First-principles data

compound	symmetry	system	functional	mean electron effective mass [electron masses]
ordered W₀.₅Mo₀.₅Se₂	Pmma, no. 51	-	optB88-vdW	0.70
ordered Sn₀.₅Si₀.₅O₂	Pc, no. 7	(001) biaxial strain, ε = +4.5%	GLLB-SC	0.68
BaSrHf2O6	P4/mmm	-	PBEsol	0.45
ordered CdSe₀.₂₅Te₀.₇₅	P3m1, no. 156	-	PBE	0.05